Computed values

DFT-LDA run on MnGeTe3 (R-3), spin-restricted finished: electronic DOS in a window of about ±0.4 eV centered on the Fermi energy = 1.264 states/eV per atom
AM05 run on Ti6N6TeS2 (P-31m) finished: electronic DOS in a window of about ±0.4 eV centered on the Fermi energy = 0.186 states/eV per atom
PBEsol+SOC run on VAu3 (Pm-3m), parallel spin configuration finished: electronic DOS in a window of about ±0.4 eV centered on the Fermi energy = 1.005 states/eV per atom, largest single-site spin moment (m_max) = 2.454 μ_B, highest atom-resolved orbital moment m_L in absolute value = 0.054 μ_B
DFT (r2SCAN) run on V5Rh6Ni (Immm), -3% [100] uniaxial strain, lateral dimensions fixed finished: electronic DOS in a window of about ±0.4 eV centered on the Fermi energy = 0.902 states/eV per atom, strain energy = 12.95 meV atom⁻¹, σ (uniaxial, tension positive) = -10.77 GPa